crystal  space group  system  functional  remark  result
P7Sr  P21/c, #14  (001)-oriented surface, P-terminated, with Sr beneath, from the bulk band edges  r²SCAN  -  ionisation energy 4.52 eV
Hf3Sb2Ti  Immm, #71  (101)-oriented surface, terminated by a half layer of Hf, with Sb beneath  r²SCAN  -  outward displacement of the outermost Hf atoms relative to the slab centre -0.43 Å
Ge  -  Li(i)–V(Ge) pair  HSE  the atom fills the vacancy  total spin moment for q = -2 1 Bohr magnetons; total spin moment for q = -3 0 Bohr magnetons
Ga2Na8O7  P21/c, #14  Na(Ga), site 4e at 0.19 0.72 0.15  r2SCAN with HSE06 band edges  further charges may be stable  zero-phonon line energy E_ZPL for capture of a hole by the defect with charge -2 2.35 eV; reorganization energy for hole capture by the q = -2 defect 0.72 eV; average phonon energy for hole capture in charge state -2 40 meV; lower bound on the Huang–Rhys factor S for hole capture in charge state -2 17.9; classical energy barrier for hole capture by multiphonon emission at charge -2 0.92 eV; vertical emission energy for radiative hole capture by the -2 state 1.63 eV